Calculated properties

Formula, Space group, System, observed, Theory, Remark, Result
Y2RuFe3, "P6_3/mmc, no. 194", "Zr_Y center, Zr doping level: 25%", -, r2SCAN, -, density of states within about 0.4 eV of the Fermi level 0.646 states/eV per atom; spin polarisation near the Fermi level -35.81 %; net spin moment of the cell 13.11 μB; largest spin moment on one atom 2.772 μB
tetragonal strontium zirconate, -, -, -, LDA, -, computed band gap 3.61 eV
calcium digermanide (CaGe2), "P-3m1, no. 164", -, -, r2SCAN, -, density of states within about 0.4 eV of the Fermi level 0.202 states/eV per atom
Sc2TaRh9, "P4/mmm, no. 123", "neutral V_Rh center (site 4 of 4), relative to the pure elements, supercell of 48 atoms", -, BEEF-vdW, doubtful: it includes the strain energy of another functional's geometry, formation energy 2.25 eV
Cu2CrSe4, "P-42m, no. 111", "two-dimensional crystal, 1 ML", -, LDA, -, electron affinity 5.00 eV
MgAg5Bi2Se8, "I-4m2, no. 119", two widely spaced dopants, -, HSE06, -, density of states within about 0.4 eV of the Fermi level 0.332 states/eV per atom
CaNiAsN, "P4/nmm, no. 129", "Ba_Ca center, site fraction 1/8", -, r2SCAN, -, substitution energy 0.95 eV
(100) CdHg4S2Se3 surface, "I-4m2, no. 119", 4.3 Å slab, -, TASK, -, electron affinity 3.62 eV
CdSn2I6, "C2/m, no. 12", -, -, HSE06+D3, -, lattice constant a 16.37 Å; lattice constant b 4.430 Å; lattice constant c 10.52 Å; density 4.995 g/cm³; mean distance to the nearest neighbour 3.076 Å; β of the conventional cell 104.6 °
YbMnSb2, "P4/nmm, no. 129", -, -, PBEsol+SOC, 4f levels left out; 4f moments left out, computed gap between filled and empty levels 0.000 eV
GaAl4BP6, "P1, no. 1", "neutral V_P center (site 4 of 6), cell size N_atoms = 24", -, HSE06, -, computed widest gap near the Fermi level 0.718 eV; computed gap between filled and empty levels 0.000 eV
Zr2NiAl8, "P4/mmm, no. 123", "neutral Al_Zr center, cell size N_atoms = 33", -, AM05, -, density of states within about 0.4 eV of the Fermi level 0.370 states/eV per atom
LaIr4B4, P42/n, "(001) surface, 5.9 Å film", -, r2SCAN, -, work function 4.28 eV
CrWB2, "I4_1md, no. 109", -, -, r2SCAN, -, density 11.42 g/cm³; mean distance to the nearest neighbour 2.034 Å; mean distance from Cr to its 7 nearest neighbours 2.259 Å; mean distance from W to its 7 nearest neighbours 2.289 Å
Mg2GeO4, Pbam, -, "Mg2GeO4 (olivine structure, Pnma): longitudinal speed of sound = 7.31 km/s (polycrystal, bulk density 4.038 g/cm3), transverse speed of sound = 4.22 km/s (polycrystal, bulk density 3.97 g/cm3); Mg2GeO4 (spinel, Fd-3m): shear modulus = 110 GPa (single crystal, 298 K)", MACE-MPA-0+D3(BJ) (machine-learned potential), -, shear modulus (Hill average) 97.27 GPa; Young's modulus (Hill average) 231.5 GPa; Poisson's ratio (Hill average) 0.190; longitudinal speed of sound in a polycrystal 7.551 km/s; transverse speed of sound in a polycrystal 4.671 km/s; elastic Debye temperature 715.3 K
orthorhombic PVO4, "Cmcm, no. 63", "neutral P_V center, cell size N_atoms = 36", -, EV93, not the ground state, net spin moment of the cell 10 μB; largest spin moment on one atom 1.911 μB